Calculated properties

orthorhombic SiS2, +2.4% (001) biaxial strain | PBE+D3(BJ) | longest distance from Si to its first shell of neighbours: 2.143 Å | strain normal to the (001) plane: -0.015 %
ordered Sn0.25Ge0.125Si0.625 (space group Cm), under uniaxial strain of -2% in the [100] direction | DFT (PBEsol) | longest distance from Si to its first shell of neighbours: 2.557 Å | mean transverse strain: 0.585 %
ordered W0.5Mo0.5Si2 (space group P2), +0.8% (010) biaxial strain | DFT (PBEsol) | longest distance from Si to its first shell of neighbours: 2.688 Å | strain normal to the (010) plane: -0.394 %
PtNiSi2 (space group Pmc21), -1.5% (100) biaxial strain | DFT (PBE) | longest distance from Si to its first shell of neighbours: 2.767 Å | strain normal to the (100) plane: 1.712 %